Simulation summary

- bare (100) face of TiN, Cl atom (bonded to Si, and to Ti of the surface; Cl-Si 2.35 Å, Cl-surface Ti 2.52 Å; one of 2 alike) of intact adsorbed SiMeCl3, coverage 0.86 per nm²: r2SCAN+rVV10 (remark: at best metastable, as a reacted form is lower) height above the adsorbate-free surface's top heavy atom 2.4 Å
- reaction Ir(EtCp)(cod)* + O* → Ir(cyclo[C(CH2CH2)CHCHCHCH])(cod)* + OH* on Ir(100), cod: 1,5-cyclooctadiene: harmonic transition-state theory on optB88-vdW//rev-vdW-DF2 (remark: the same calculation in rev-vdW-DF2 missed its lab check on barriers; an adsorbate's ring lies on the surface, and has nearly left its metal; a lower path, on which other bonds change too, may exist) log10 of the backward rate constant in s⁻¹ (300 °C, per site at unit coverages) -22.6
- all-amorphous Al<sub>2</sub>O<sub>3</sub>-on-SiO<sub>2</sub> stack, O atom (bonded to 1 Si at 1.68 Å and 2 Al at 1.89 to 1.97 Å; 2.3 Å from the defect's centre; 0.6 Å into the amorphous SiO2 from the interface) at an O vacancy with added H (charge -1; 1.4 Å into the amorphous Al2O3 from the interface) in a stack: r2SCAN ΔSCF on HSE06 geometries (remark: atoms' shifts narrowly missed their lab check; one small model of the interface; includes a wider rearrangement of the stack) core-level O 1s binding-energy shift (relative to the same atom without the defect) 1.37 eV
- β-Si<sub>3</sub>N<sub>4</sub> (0001) slab, Si-H coverage 6.0 nm⁻² and NH coverage 6.0 nm⁻², etch step (*N)2(*NH)SiH + HF(g) → (*N)2SiHF···*NH2 (HF adding across the Si-N back bond (to *NH)), 1.50 nm² cell: rev-vdW-DF2//r2SCAN+rVV10 (remark: r2SCAN+rVV10 missed its lab check on barriers) activation barrier (from the adsorbed state) 1.02 eV, transition-state energy (relative to the separated reactants) 0.55 eV, reverse barrier 0.51 eV
- hcp Co (P63/mmc), Ga migration by the vacancy mechanism, path: the lowest for long-range travel, on Co's site, paired with a vacancy of Co: RPBE (remark: a rival form or path lies close; this method missed its lab check) migration barrier at a hydrostatic volume change of -1.5% 0.987 eV, migration barrier at a hydrostatic volume change of +1.5% 0.921 eV, migration barrier at -2% biaxial strain in the (001) plane 1.041 eV, migration barrier at +2% biaxial strain in the (001) plane 0.821 eV, migration barrier at -1% strain under uniaxial stress along [100] in the most favourable orientation 0.929 eV, migration barrier at +1% strain under uniaxial stress along [100] in the most favourable orientation 0.916 eV
- 4H-SiC(0001) fully terminated by OH on the top-layer Si atoms, one per atom, reaction O-H* + AlMe3 → O-AlMe2* + CH4 (first ligand exchange), 0.98 nm² cell: HSE06-D3(BJ)//r2SCAN+rVV10 (remark: on the hexagonally stacked one of this polytype's two terraces) calculated gap of the thin slab with its surface states (before the step) 3.38 eV, highest occupied level of the slab (before the step, relative to vacuum) -6.30 eV, lowest unoccupied level of the slab (before the step, relative to vacuum) -2.92 eV, calculated gap of the thin slab with its surface states (at the transition state) 3.37 eV, calculated gap of the thin slab with its surface states (after the step, with any gaseous product gone) 3.27 eV, highest occupied level of the slab (after the step, with any gaseous product gone, relative to vacuum) -6.76 eV
- underdense amorphous InGaZnO<sub>4</sub> of density 4.75 g/cm³, O atom (neighbours Ga at 1.88 Å (which has 4 O), In at 2.04 Å (4 O), In at 2.19 Å (4 O); 3.09 Å from the defect) at an O vacancy (charge +2; the missing O was bonded to 1 In, 1 Ga and 1 Zn; nearest metals In at 2.4 Å, Zn at 2.5 Å, Ga at 3.0 Å, Ga at 3.4 Å and Zn at 3.8 Å), 1 eV broadening, energy scale calibrated to ZnO's measured peak: r2SCAN with a full core hole (remark: such values missed their lab check; a learned potential made the glass; includes a lasting rearrangement of the glass) onset of the O K-edge absorption (where the cross-section reaches 0.25 Mb) 531.02 eV, centroid of the O K-edge absorption (over 528 to 548 eV) 538.13 eV, peak energy of the O K-edge absorption (1st of 2 peaks) 533.9 eV, peak energy of the O K-edge absorption (2nd of 2 peaks) 540.7 eV
- cubic gallium(III) phosphide, Mg-vacancy pair (Mg<sub>Ga</sub>–V<sub>P</sub>), charge -3, spin 1/2, about Cs symmetry, nucleus: P with 4 Ga at 2.36 to 2.38 Å, 6.27 Å from the atom with the most spin, mean of 2 alike: PBEsol on HSE06 geometries net spin on the atom (in its Voronoi cell) 0.021 electrons